Formula; Space group; System; Theory; Result
BiNbO₄ (bismuth niobate); C2/c, #15; (010)-oriented surface, film 5.6 angstroms in thickness; HSE06 hybrid DFT; conduction band minimum below the vacuum level 4.4 eV
Tl₃Cd₂I₇ (thallium cadmium iodide); Pbam, #55; (010)-oriented surface, film 14.7 angstroms in thickness; TASK; ionisation energy 6.1 eV